Computed values

* TaN (P-62m), K migration by the vacancy mechanism, on Ta's site, paired with a vacancy of Ta: optB86b-vdW on r²SCAN geometries (remark: not checked against measurements; may not be converged with the cell's size) solute-vacancy binding energy (positive if they attract) 1.01 eV
* cubic tantalum(IV) carbide (Fm3̄m, no. 225), Sn diffusion by exchange with a vacancy, on C's site, paired with a vacancy of C: r2SCAN (remark: not checked against measurements) solute-vacancy binding energy (positive if they attract) 0.32 eV
* orthorhombic iridium monosilicide (Pnma, no. 62), Be diffusion by exchange with a vacancy, on Si's site, paired with a vacancy of Si, axes b < a < c: PBEsol on r²SCAN geometries (remark: not checked against measurements) solute-vacancy binding energy (positive if they attract) 0.02 eV
* cubic OsAl (Pm3̄m, no. 221), Fe diffusion by exchange with a vacancy, on Os's site, paired with a vacancy of Os: r2SCAN (remark: not checked against measurements) solute-vacancy binding energy (positive if they attract) 0.13 eV